1. CoCuNi₂ in P4mm: PET-OMat-S (machine-learned potential) bulk modulus 184 GPa
2. O₂W in Cmcm, neutral oxygen vacancy (V_{O}), 24 atoms per supercell: DFT-PBE (remark: doubtful: the average over energy may be far from the value at the Fermi level itself, and can even change the other way) density of states within about 0.4 eV of the Fermi level 0.697 states/eV per atom